compound; space group; system; theory; result
AgNbO3; #161; -; TASK; calculated difference between the minimum direct gap and the fundamental gap with the TASK functional 0.08 eV
Nb4MoBe2Si; #140; -; r2SCAN; formation enthalpy -0.41 eV/atom
TiNb2Te6; #162; -; a learned potential, harmonic, on a structure that the potential relaxed and DFT didn't; "frequency of the softest zone-centre optic mode with a machine-learning interatomic potential (negative when imaginary) 74 1/cm; maximum phonon frequency at Γ from a machine-learned interatomic potential (no NAC) 275 1/cm; lowest phonon frequency at cell-doubling wavevectors from a machine-learning potential (negative if imaginary) 31 1/cm; largest imaginary phonon frequency from a machine-learning potential (given as negative, 0 if none) 0 1/cm; highest phonon wavenumber calculated with a machine-learning force field 280 1/cm; ⟨ω_ph⟩ (ML potential) 131 1/cm"
LiTiIrSn; #216; -; r2SCAN+rVV10; formation enthalpy -0.76 eV/atom
ordered W0.5Mo0.5O2; #187; -; r2SCAN+U; formation enthalpy -1.79 eV/atom
Sn3SbAs2; P-3m1; (01-12) surface; r2SCAN+rVV10; electron work function 4.36 eV
Ca2YC6; #139; -; r2SCAN; "difference in %R between polarizations (λ = 633 nm) 33 points; ⟨ε_2^inter⟩ (λ = 800–2500 nm) 4.7; mean absorption cross section per unit volume of a small sphere in water at wavelengths from 700 to 1350 nm 34.9 μm² per μm³; mean absorption cross section per unit volume of a small sphere in water at wavelengths from 400 to 700 nm 9.1 μm² per μm³"
gamma-LiBO2; -; bands: hse06, direction: fastest, kelvin: 600, field: 100, length: 50; ensemble Monte Carlo (on r2SCAN's valleys corrected by HSE06); "peak drift velocity v_p of electrons at 600 K 2.06 10⁷ cm/s; electric field to reach 90% of the maximum electron drift velocity at 600 K 1000 kV/cm; threshold field E_th for peak electron velocity at 600 K 1400 kV/cm; electron drift velocity reduction from E_peak to 2E_peak (T = 600 K) 24 %; drift velocity of electrons at 600 K in an electric field of 100 kV/cm 0.38 10⁷ cm/s; mean electron energy ⟨E⟩ (F = 100 kV/cm, T = 600 K) 0.082 eV"